crystal  symmetry  method  remark  energy of mixing ΔE_mix (reference states: KNi₂Te₂ and KNi₂Se₂, both in space group I4/mmm) [meV per atom]
KNi₂TeSe  Cmcm  r2SCAN  doubtful: the cell and its end members may not have kept one structure  -0.189